| formula | system | method | remark | initial-state In 1s core-level shift (CLS) from the mean In binding energy in the defect-free film [eV] | In 1s BE shift (initial state only, same atom, defective minus pristine) [eV] |
|---|---|---|---|---|---|
| amorphous-phase In2O3 | In atom (bonded to 6 O; to 5 O without the defect; 3.65 Å from the defect) at an O vacancy holding two H (charge 0; as two H on metals; the missing O was bonded to 4 In; nearest metals In at 1.8 Å, In at 2.4 Å, In at 2.5 Å, In at 3.1 Å and In at 3.7 Å) | DFT (r2SCAN) | not checked against measurements; a learned potential made the glass; with the core hole its sign may differ | -0.02 | -0.27 |
| amorphous oxide with a metal composition of In:Ga:Zn = 10:1:1 | In atom (bonded to 6 O; 2.60 Å from the defect) at interstitial H (charge -1; as a hydroxyl; nearest metals In at 2.6 Å, In at 2.6 Å, In at 2.6 Å, In at 2.7 Å and In at 3.4 Å) | DFT (r2SCAN) | not checked against measurements; a learned potential made the glass; it may ionize in a larger cell; metals trap two of the electrons, and in HSE06 such forms are almost never as stable as charge +1; without the cell's charged background, about 0.2 eV higher per unit of positive charge; with the core hole its sign may differ | -0.36 | -0.11 |
| amorphous oxide with a metal composition of In:Ga:Zn = 3:1:2 | In atom (neighbours O at 2.05, 2.09, 2.09 and 2.11 Å; nearest metal Zn at 3.14 Å; 2.36 Å from the defect) at an O vacancy (charge +2; the missing O was bonded to 2 In and 2 Zn; nearest metals Zn at 2.1 Å, In at 2.4 Å, In at 2.5 Å, Zn at 2.5 Å and In at 3.2 Å) | DFT (r2SCAN) | not checked against measurements; a learned potential made the glass; without the cell's charged background, about 0.2 eV higher per unit of positive charge; with the core hole its sign may differ | 0.64 | 0.63 |
| amorphous oxide with a metal composition of In:Ga:Zn = 3:2:1 | In atom (with a share of the trapped electrons; neighbours O at 2.13, 2.20, 2.22, 2.28 and 2.59 Å; nearest metal In at 2.87 Å; 2.07 Å from the defect) at an O vacancy (charge 0; the missing O was bonded to 2 In and 2 Ga; nearest metals In at 2.1 Å, In at 2.1 Å, Ga at 2.1 Å, Ga at 2.4 Å and In at 3.5 Å) | DFT (r2SCAN) | not checked against measurements; a learned potential made the glass; with the core hole its sign may differ | 0.14 | 0.17 |
| amorphous In-Zn-O with In:Zn = 1:2 | In atom (bonded to 5 O; 3.90 Å from the defect) at an O vacancy (charge 0; the missing O was bonded to 3 In and 1 Zn; nearest metals In at 1.2 Å, Zn at 2.1 Å, In at 2.3 Å, In at 3.1 Å and In at 3.2 Å) | DFT (r2SCAN) | not checked against measurements; a learned potential made the glass; the structure isn't a minimum in HSE06; with the core hole its sign may differ | 0.12 | -0.01 |
| amorphous InGaZnO4 of low density (4.75 g/cm³) | In atom (bonded to 5 O; to 6 O without the defect; 3.15 Å from the defect) at interstitial H (charge -1; as H on metal; nearest metals Zn at 1.7 Å, In at 1.8 Å, Zn at 2.9 Å, In at 3.2 Å and Ga at 3.3 Å) | DFT (r2SCAN) | not checked against measurements; a learned potential made the glass; usually not the lowest form at this charge; without the cell's charged background, about 0.2 eV higher per unit of positive charge; with the core hole its sign may differ | 0.30 | 0.02 |
| amorphous oxide with a metal composition of In:Ga:Zn = 5:1:6 | In atom (bonded to 4 O; 3.86 Å from the defect) at an O vacancy (charge 0; the missing O was bonded to 1 In, 1 Ga and 1 Zn; nearest metals Ga at 1.5 Å, Zn at 1.7 Å, In at 2.4 Å, Zn at 3.2 Å and In at 3.7 Å) | DFT (r2SCAN) | not checked against measurements; a learned potential made the glass; with the core hole its sign may differ | -0.12 | -0.15 |
| amorphous In-Zn-O with In:Zn = 1:1 | In atom (bonded to 6 O; 3.77 Å from the defect) at interstitial H (charge -1; as a hydroxyl; nearest metals In at 2.6 Å, In at 2.7 Å, In at 2.7 Å, Zn at 2.9 Å and Zn at 3.1 Å) | DFT (r2SCAN) | not checked against measurements; a learned potential made the glass; metals trap two of the electrons, and in HSE06 such forms are almost never as stable as charge +1; includes a lasting rearrangement of the glass; without the cell's charged background, about 0.2 eV higher per unit of positive charge; with the core hole its sign may differ | 0.04 | -0.09 |
| amorphous In-Zn-O with In:Zn = 5:1 | In atom (neighbours O at 2.03, 2.09, 2.10, 2.13 and 2.32 Å; nearest metal In at 3.10 Å; 2.57 Å from the defect) at interstitial H (charge +1; as a hydroxyl; nearest metals In at 2.6 Å, In at 2.7 Å, In at 2.9 Å, In at 3.0 Å and In at 3.2 Å) | DFT (r2SCAN) | not checked against measurements; a learned potential made the glass; without the cell's charged background, about 0.2 eV higher per unit of positive charge; with the core hole its sign may differ | 0.20 | 0.41 |
| amorphous oxide with a metal composition of In:Ga:Zn = 1:1:2 | In atom (bonded to 4 O; to 5 O without the defect; 3.01 Å from the defect) at an O vacancy holding one H (charge -1; as H on metal; the missing O was bonded to 2 Ga and 1 Zn; nearest metals Ga at 1.6 Å, Zn at 2.0 Å, In at 3.0 Å, Zn at 3.2 Å and Zn at 3.4 Å) | DFT (r2SCAN) | not checked against measurements; a learned potential made the glass; it may ionize in a larger cell; metals trap two of the electrons, and in HSE06 such forms are almost never as stable as charge +1; includes a lasting rearrangement of the glass; without the cell's charged background, about 0.2 eV higher per unit of positive charge; with the core hole its sign may differ | 0.17 | 0.12 |
| amorphous In-Ga-Zn oxide (In:Ga:Zn = 5:1:3) | In atom (bonded to 6 O; to 5 O without the defect; 3.60 Å from the defect) at an O vacancy (charge 0; the missing O was bonded to 3 In and 1 Ga; nearest metals In at 2.0 Å, In at 2.1 Å, In at 2.3 Å, Ga at 2.6 Å and In at 3.5 Å) | DFT (r2SCAN) | not checked against measurements; a learned potential made the glass; it may ionize in a larger cell; with the core hole its sign may differ | -0.26 | -0.18 |
| amorphous In-Ga-Zn oxide (In:Ga:Zn = 4:1:1) | In atom (neighbours O at 2.14, 2.18, 2.18, 2.24 and 2.36 Å; H at 1.89 Å; nearest metal Zn at 3.14 Å; 1.89 Å from the defect) at interstitial H (charge -1; as H on metal; nearest metals In at 1.9 Å, Zn at 2.0 Å, In at 2.0 Å, Ga at 3.2 Å and In at 3.5 Å) | DFT (r2SCAN) | not checked against measurements; a learned potential made the glass; usually not the lowest form at this charge; without the cell's charged background, about 0.2 eV higher per unit of positive charge; with the core hole its sign may differ | -0.01 | 0.06 |
| amorphous oxide with a metal composition of In:Ga:Zn = 2:2:1 | In atom (bonded to 5 O; to 6 O without the defect; 2.63 Å from the defect) at interstitial H (charge -1; as H on metal; nearest metals Zn at 1.6 Å, In at 2.3 Å, In at 2.6 Å, Ga at 3.4 Å and In at 3.6 Å) | DFT (r2SCAN) | not checked against measurements; a learned potential made the glass; usually not the lowest form at this charge; without the cell's charged background, about 0.2 eV higher per unit of positive charge; with the core hole its sign may differ | 0.50 | 0.06 |
| amorphous oxide with a metal composition of In:Ga:Zn = 2:1:1 | In atom (bonded to 5 O; to 6 O without the defect; 3.53 Å from the defect) at an O vacancy (charge +2; the missing O was bonded to 3 In; nearest metals In at 2.2 Å, In at 2.5 Å, Ga at 2.7 Å, Zn at 2.7 Å and Zn at 2.8 Å) | DFT (r2SCAN) | not checked against measurements; a learned potential made the glass; includes a lasting rearrangement of the glass; without the cell's charged background, about 0.2 eV higher per unit of positive charge; with the core hole its sign may differ | 0.27 | 0.23 |
| amorphous oxide with a metal composition of In:Ga:Zn = 1:1:4 | In atom (bonded to 5 O; 3.69 Å from the defect) at an O vacancy holding two H (charge 0; as two H on metals; the missing O was bonded to 2 Ga and 1 Zn; nearest metals Zn at 1.9 Å, Ga at 1.9 Å, Ga at 2.1 Å, Ga at 3.0 Å and Ga at 3.1 Å) | DFT (r2SCAN) | not checked against measurements; a learned potential made the glass; includes a lasting rearrangement of the glass; with the core hole its sign may differ | -0.39 | 0.19 |
| amorphous In-Ga oxide (In:Ga = 1:5) | In atom (bonded to 5 O; 3.96 Å from the defect) at an O vacancy holding two H (charge +2; as one H on metal and a hydroxyl; the missing O was bonded to 3 Ga; nearest metals Ga at 2.0 Å, Ga at 2.2 Å, Ga at 2.6 Å, Ga at 3.2 Å and Ga at 3.4 Å) | DFT (r2SCAN) | not checked against measurements; a learned potential made the glass; without the cell's charged background, about 0.2 eV higher per unit of positive charge; with the core hole its sign may differ | 0.22 | 0.21 |
| amorphous oxide with a metal composition of In:Ga:Zn = 2:1:3 | In atom (bonded to 5 O; 3.56 Å from the defect) at an O vacancy holding two H (charge +2; as one H on metal and a hydroxyl; the missing O was bonded to 1 In and 3 Zn; nearest metals Zn at 1.7 Å, Zn at 2.2 Å, Zn at 2.2 Å, In at 2.5 Å and Zn at 3.0 Å) | DFT (r2SCAN) | not checked against measurements; a learned potential made the glass; without the cell's charged background, about 0.2 eV higher per unit of positive charge; with the core hole its sign may differ | -0.17 | 0.05 |
| amorphous In-Ga-O with In:Ga = 3:1 | In atom (bonded to 5 O; to 6 O without the defect; 2.55 Å from the defect) at an O vacancy holding one H (charge -1; as H on metal; the missing O was bonded to 3 In and 1 Ga; nearest metals In at 2.0 Å, Ga at 2.1 Å, In at 2.5 Å, In at 3.3 Å and In at 3.6 Å) | DFT (r2SCAN) | not checked against measurements; a learned potential made the glass; it may ionize in a larger cell; metals trap two of the electrons, and in HSE06 such forms are almost never as stable as charge +1; includes a lasting rearrangement of the glass; without the cell's charged background, about 0.2 eV higher per unit of positive charge; with the core hole its sign may differ | 0.25 | -0.03 |
| amorphous In-Ga-O with In:Ga = 1:2 | In atom (bonded to 4 O and 1 H; to 5 O without the defect; 1.98 Å from the defect) at interstitial H (charge -1; as H on metal; nearest metals In at 1.8 Å, In at 2.0 Å, Ga at 2.8 Å, In at 3.0 Å and In at 3.6 Å) | DFT (r2SCAN) | not checked against measurements; a learned potential made the glass; usually not the lowest form at this charge; includes a lasting rearrangement of the glass; without the cell's charged background, about 0.2 eV higher per unit of positive charge; with the core hole its sign may differ | 0.12 | 0.13 |
| amorphous In-Zn-O with In:Zn = 1:3 | In atom (bonded to 6 O; 3.97 Å from the defect) at an O vacancy holding two H (charge +2; as one H on metal and a hydroxyl; the missing O was bonded to 1 In and 3 Zn; nearest metals Zn at 2.0 Å, Zn at 2.3 Å, Zn at 2.4 Å, In at 2.4 Å and Zn at 3.2 Å) | DFT (r2SCAN) | not checked against measurements; a learned potential made the glass; without the cell's charged background, about 0.2 eV higher per unit of positive charge; with the core hole its sign may differ | 0.04 | 0.18 |
| amorphous oxide with a metal composition of In:Ga:Zn = 2:3:1 | In atom (bonded to 5 O; 3.97 Å from the defect) at an O vacancy holding one H (charge +1; as H on metal; the missing O was bonded to 2 In, 1 Ga and 1 Zn; nearest metals Ga at 1.8 Å, In at 2.1 Å, Zn at 2.5 Å, In at 2.5 Å and In at 3.6 Å) | DFT (r2SCAN) | not checked against measurements; a learned potential made the glass; without the cell's charged background, about 0.2 eV higher per unit of positive charge; with the core hole its sign may differ | 0.29 | 0.09 |
| amorphous oxide with a metal composition of In:Ga:Zn = 3:1:1 | In atom (bonded to 4 O and 1 H; to 5 O without the defect; 1.93 Å from the defect) at an O vacancy holding two H (charge +2; as one H on metal and a hydroxyl; the missing O was bonded to 1 In and 3 Zn; nearest metals In at 2.0 Å, Zn at 2.1 Å, Zn at 2.3 Å, Zn at 2.8 Å and Zn at 3.1 Å) | DFT (r2SCAN) | not checked against measurements; a learned potential made the glass; without the cell's charged background, about 0.2 eV higher per unit of positive charge; with the core hole its sign may differ | 0.91 | 0.47 |
| amorphous oxide with a metal composition of In:Ga:Zn = 4:2:3 | In atom (bonded to 6 O; 3.34 Å from the defect) at interstitial H (charge +1; as a hydroxyl; nearest metals Zn at 2.5 Å, In at 2.6 Å, Ga at 2.6 Å, In at 3.3 Å and Ga at 3.4 Å) | DFT (r2SCAN) | not checked against measurements; a learned potential made the glass; includes a lasting rearrangement of the glass; without the cell's charged background, about 0.2 eV higher per unit of positive charge; with the core hole its sign may differ | -0.08 | -0.07 |
| amorphous In-Ga oxide (In:Ga = 1:1) | In atom (neighbours O at 2.04, 2.06, 2.09 and 2.23 Å; H at 1.87 Å; nearest metal Ga at 3.00 Å; 1.87 Å from the defect) at an O vacancy holding one H (charge +1; as H on metal; the missing O was bonded to 3 In; nearest metals In at 2.0 Å, In at 2.1 Å, In at 2.5 Å, Ga at 3.2 Å and In at 3.5 Å) | DFT (r2SCAN) | not checked against measurements; a learned potential made the glass; without the cell's charged background, about 0.2 eV higher per unit of positive charge; with the core hole its sign may differ | 0.29 | 0.63 |
| amorphous In-Ga-Zn oxide (In:Ga:Zn = 2:1:2) | In atom (bonded to 5 O; 2.93 Å from the defect) at an O vacancy (charge 0; the missing O was bonded to 1 In, 1 Ga and 2 Zn; nearest metals Zn at 1.6 Å, Ga at 1.8 Å, Zn at 1.8 Å, In at 2.9 Å and Zn at 3.4 Å) | DFT (r2SCAN) | not checked against measurements; a learned potential made the glass; with the core hole its sign may differ | 0.32 | 0.11 |
| amorphous In-Zn-O with In:Zn = 2:1 | In atom (neighbours O at 2.09, 2.13, 2.20, 2.30 and 2.48 Å; H at 1.84 Å; nearest metal In at 3.18 Å; 1.84 Å from the defect) at an O vacancy holding one H (charge +1; as H on metal; the missing O was bonded to 4 In; nearest metals In at 2.1 Å, In at 2.2 Å, In at 2.6 Å, In at 3.0 Å and In at 3.5 Å) | DFT (r2SCAN) | not checked against measurements; a learned potential made the glass; without the cell's charged background, about 0.2 eV higher per unit of positive charge; with the core hole its sign may differ | 0.22 | 0.17 |
| amorphous oxide with a metal composition of In:Ga:Zn = 1:3:2 | In atom (bonded to 5 O; 3.89 Å from the defect) at an O vacancy holding two H (charge 0; as two H on metals; the missing O was bonded to 2 In, 1 Ga and 1 Zn; nearest metals In at 1.6 Å, Ga at 1.8 Å, Zn at 2.7 Å, In at 3.3 Å and Ga at 3.8 Å) | DFT (r2SCAN) | not checked against measurements; a learned potential made the glass; the structure isn't a minimum in HSE06; includes a lasting rearrangement of the glass; with the core hole its sign may differ | 0.01 | -0.07 |